At the r2SCAN+rVV10 shifted to the HSE06 gap level, C13H11NS2 in P-1 shows a refractive index at 589 nm nearly normal to the bc plane of 1.66, a refractive index n at 42° from [010] (λ = 589 nm) of 2.12 and an index of refraction at 589 nm for light polarized 25° from the c-axis of 2.33. According to r2SCAN+rVV10 shifted to the HSE06 gap, C2H2AgN3 in P-1 has a refractive index n at 42° from [100] (λ = 589 nm) of 1.64, an index of refraction at 589 nm for light polarized 45° from the c-axis of 1.91 and a refractive index at 589 nm for light polarized in a second direction, also 45° from c of 1.92. At the r2SCAN+rVV10 shifted to the HSE06 gap level, LaSb3S6 in P21/m shows a refractive index n at 34° from [100] (λ = 589 nm) of 3.10, a refractive index along the b axis at 589 nm of 3.56 and an index of refraction at 589 nm for light polarized 44° from the c-axis of 3.61. At the r2SCAN+U shifted to the HSE06 gap level, CaLaMnFeO6 in Pc shows a refractive index at 589 nm nearly normal to the ab plane of 2.59, a refractive index along the b axis at 589 nm of 2.59 and a refractive index n at 6° from [100] (λ = 589 nm) of 2.60.